* InGaZnO4 (amorphous, low density, 5.24 g/cm³), O atom (bonded to 2 In and 1 Zn; 3.38 Å from the defect) at an O vacancy holding one H (charge +1; as H on metal; the missing O was bonded to 2 Ga and 1 Zn; nearest metals Ga at 1.8 Å, Ga at 1.9 Å, Zn at 2.6 Å, Zn at 3.0 Å and Zn at 3.2 Å): r²SCAN (remark: such values missed their lab check; a learned potential made the glass) C_Q (e²qQ/h) of ¹⁷O -3.19 MHz, EFG tensor asymmetry 0.76
* gaseous GeMe2I2, name: diiododimethylgermane: ωB97M-V without VV10//ωB97X-D3(BJ) (remark: not checked against measurements) isotropic static electronic polarizability 19.0 Å3
* polar o-phase (Pca21) ZrO2 (111) film with 3 layers of metal ions and vacuum on both sides, polar c axis, OH⁻ groups added to the positive face and H⁺ ions to the negative face, 1 of each per 46 Å² surface cell: HSE06 on r2SCAN+rVV10 geometries (remark: not checked against measurements; sensitive to the arrangement of H; the k-mesh can miss a band edge) ionisation energy EI on the P+ side 7.24 eV, ionisation energy I of the surface with negative bound charge 6.87 eV, electron affinity of the positive polar surface 2.03 eV, electron affinity of the negative polar surface 1.66 eV, calculated band-gap energy (counting any surface states) 5.20 eV
* diamond(111) with one C–H bond at each surface C atom, band of the bend of CH bonded to three C (mixed with the motion of the slab's own bonds; 32 modes per cell), simulation cell of 0.9 nm²: GGA-PBEsol (remark: not checked against measurements; rough, from few k-points) IR intensity per cell summed over both in-plane directions 10 km/mol
* Cs single atom on pristine GaS monolayer, free-standing: r2SCAN+rVV10 (remark: this method missed its lab check) binding energy at the most stable site, relative to the free atom (positive = bound) 1.48 eV, relative energy of the permeation transition state (reference: isolated atom) 4.45 eV, energy relative to bulk Cs at its deepest site -0.71 eV, energy of the penetration transition state referenced to bulk Cs 5.23 eV
* bare Cu(111), Al atom (bonded to Cl, and to 3 Cu of the surface) of intact adsorbed AlCl, coverage 1.14 per nm²: RPBE ΔSCF on r2SCAN+rVV10 geometries (remark: its lab check passed, but had no case like this; its calibration, in a metal, may not carry over) binding energy Eb of the aluminum 2p3/2 level with respect to the Fermi energy after calibration to one experimental line 73.30 eV
* 4H-SiC (space group P63mc), Br on C's site, 4H polytype, hexagonal (h) C site, charge +3, no free-carrier scattering, averaged over directions: PBEsol (partly with r2SCAN force constants) + T-matrix and Boltzmann transport (remark: the same calculation in r2SCAN missed its lab check on dopants that give free carriers; the defect's scattering is probably a little low; from a small supercell, whose images affect the defect strongly) κph (T = 300 K, n_def = 1 × 10¹⁷ cm⁻³) 421 W/(m·K), 300 K lattice thermal conductivity at a defect density of 1E18 cm-3 392 W/(m·K), lattice thermal conductivity (LTC) with 1 × 10^19 defects/cm^3 at T = 300 K 297 W/(m·K), lattice thermal conductivity κL (300 K, 1e20 defects/cm³) 155 W/(m·K)
* dissociative electron attachment to gas-phase HfHCl2 yielding H⁻ and HfCl2: r2SCAN-D4//ωB97X-D3(BJ) (remark: not checked against measurements) 0 K thermochemical limit for the reaction 2.47 eV
* amorphous indium gallium zinc oxide with an atomic ratio of In:Ga:Zn = 3:1:2, Zn atom (bonded to 4 O at 1.93 to 2.02 Å), defect-free, melt-quenched sample 6: HSE06 on r2SCAN geometries (remark: such values missed their lab check; a learned potential made the glass) ⁶⁷Zn C_Q 15.5 MHz
* rutile polymorph of TiO2, (101) film strained 25% of the way to the lattice of MoO2, space group P1, the ideal rutile cell's axes: GGA-PBEsol (remark: the same calculation in PBEsol on the r2SCAN+rVV10 structure missed its lab check; its symmetry isn't settled) electronic contribution to the permittivity along a 7.03, ε∞ (E ∥ b) 7.11, high-frequency relative permittivity parallel to the c axis 8.72
* Si_3≡Si• defect near the interface of the HfO2/SiO2/Si(001) stack, 0.6 Å into the Si from interface 4, the lower (001) face of Si against SiO2, total charge 0, reaction: Si• + H2 → Si-H + H: HISS (remark: one path at one site in one model; the released atom ends up bonded, not free; an end point may not be fully relaxed; more than one step, with one saddle converged; the same calculation in HSE06 missed its lab check) transition-state energy, ETS, with the bare neutral dangling bond and H2 in the gas phase as the energy zero 1.36 eV
* amorphous HfO2 substrate with 6.7 OH sites per square nanometer bearing the surface-bound MoOCl3 and Cl fragments of a dissociated MoOCl4 molecule, H2 adsorbed, supercell area of 1.19 nm²: transition-state theory on HSE06-D3(BJ)//r2SCAN+rVV10 (remark: not checked against measurements; one patch of a glass that a learned potential made; the precursor's own reaction is doubtful; the reference surface relaxed to a lower form) log10(k_des/s⁻¹) for molecular desorption at 150 °C 11.8, log10(k_des/s⁻¹) for molecular desorption at 250 °C 11.7, log10(k_des/s⁻¹) for molecular desorption at 350 °C 11.7, log10(k_des/s⁻¹) for molecular desorption at 450 °C 11.6
* vacant surface lattice site on (311)-oriented fcc Al, ideal, unreconstructed surface: PBEsol + transition-state theory with r2SCAN vibrations (remark: the same calculation in r2SCAN missed its lab check on pure metals' adatoms) log10 of the defect diffusion coefficient along [0-11] in cm²/s at 300 °C -6.8, log10 of the surface-layer thickness–diffusivity product for mass transport (δD, cm^3 s^-1), 100 °C, along [0-11] -20.4, log10 of the surface-layer thickness–diffusivity product for mass transport (δD, cm^3 s^-1), 300 °C, along [0-11] -16.8, log10 of the surface-layer thickness–diffusivity product for mass transport (δD, cm^3 s^-1), 400 °C, along [0-11] -15.8
* bare Ru(0001), reaction MoCl5 → MoCl4* + Cl* at a full inhibitor layer of trimethoxy(propyl)silane (bound by Si(nPr)(OMe)3 → SiC6H15O3* + ½ H2; 1.9 per nm²), 1.57 nm² cell: r2SCAN+rVV10 (remark: not checked against measurements; the inhibitors move aside, over an unknown barrier) reaction energy to the adsorbed products, relative to the separated reactants -4.68 eV
* Pt8Ti (space group I4/mmm): TASK (remark: not checked against measurements) combined area of the spin-up and spin-down Fermi surfaces 40.1 Å⁻², vF (Fermi-surface average) 5.75 ×10⁵ m/s, g(EF), electronic density of states per atom at the Fermi level 0.914 states/(eV atom)
* isolated Cr⁰–Zn⁰ atom pair, for the lowest-energy unrestricted determinant found: scalar-relativistic MP2 (remark: less sure, as one determinant describes the pair poorly; unlike r2SCAN's) number of unpaired electrons (nα − nβ) at r = 1.2 Å 0.00